Calculated properties

InGaO3 in R-3, +3.38% shear strain between [1-100] and [11-20] / r2SCAN (remark: doubtful) / harmonic average of the effective mass of holes over crystal directions 1.519 m_0